Calculated properties

HSE06+D3(BJ) run on InGaSb2 (P3m1), (11-20) surface, 4.5 Å film finished: electron affinity = 3.52 eV
HSE06+D3(BJ) run on monoclinic Nb2S5 (C2), (100) face, 7.8 Å film finished: electron affinity = 5.13 eV
optB88-vdW run on tetragonal As3GaIn2 (I-4m2), (100) face, 6.3 Å film finished: electron affinity = 4.63 eV
DFT-PBEsol run on Si2N2O (Cmc21), (110) surface, 9.4 Å film finished: electron affinity = 3.09 eV